* hexagonal MnPdSi (space group P-62m, no. 189): DFT (PBE) (remark: doubtful: it includes the strain energy of another functional's geometry) formation energy per atom -0.33 eV/atom
* PdPt3Ge2Si2 (space group Pm): MACE-MPA-0 (machine-learned potential) formation energy per atom -0.56 eV/atom
* orthorhombic Ca2F6Zn (space group Immm, no. 71): DFT (PBE) (remark: doubtful: it includes the strain energy of another functional's geometry) formation energy per atom -3.28 eV/atom
* rhombohedral Al3GaO6 (space group R3, no. 146): DFT (PBEsol) formation energy per atom -2.81 eV/atom